Computed values

When rocksalt CaO with 8 Ca replaced by Ba in a supercell of 16 formula units (1 SQS cell, stress = 0) is calculated with DFT-PBEsol (remark: not checked against measurements), the energy relative to 0.5 rock-salt CaO + 0.5 rock-salt BaO is 205.8 meV per formula unit.